vdW-DF3-opt2 gives substitutional In on the Si site in hexagonal LaZnSi (space group No. 194) (substituted fraction x = 1/12) a density of states N(E) averaged over approximately E$_F$ ± 0.4 eV of 0.647 states/eV per atom. rVV10 predicts that a 2D form of monoclinic Zr$_2$TaSe$_6$ (space group No. 12) (thickness of 2 layers) has a WF of 5.14 eV. PBEsol gives monoclinic ordered InP$_{0.5}$Sb$_{0.5}$ (space group No. 8) an atomic volume of 29.7 Å³/atom. PBEsol gives the (001) orthorhombic CuNiSbS$_3$ surface (space group No. 19) (film 12.1 angstroms in thickness) an E$_{surf}$ of 0.38 J/m2. HSE06 predicts that Lu2HfIn5 (space group Cmmm) has an E$_{form}$ of -0.33 eV/atom. PBEsol gives trigonal RuCo$_2$Ag (space group No. 156) a longitudinal acoustic velocity (polycrystalline average) of 5.474 km s⁻¹, an isotropic aggregate V$_S$ of 2.774 km s⁻¹ and a Θ$_D$ (elastic) of 395.5 K. HSE06 gives a slab cut parallel to the (0001) plane of Nb$_4$W$_3$ (film thickness ~13 Å, {111}-oriented with respect to the parent cubic axes, Cr in place of the outermost W) a calculated bandgap of 0.00 eV. In the lab, Si0.5Ge0.5 (alloy, amorphous) shows an optical gap of 1.43 eV (film, hydrogenated a-Si,Ge:H, about 50 at.% Ge, magnetron sputtered, Tauc plot). HSE06@PBE gives the (001) monoclinic ordered Si$_{0.5}$Ge$_{0.5}$ surface (space group No. 12) (20.1 Å film with H-terminated surfaces) (remark: doubtful: the cell's symmetry or starting geometry may have kept it from a lower structure) a calculated bandgap of 1.34 eV.